Compound; Space group; System; Method; Density of states within about 0.4 eV of the Fermi level [states/eV per atom]
cubic Ru6Hf2C; Fm-3m; N substitutional on C, site fraction 1/4; AM05; 1.017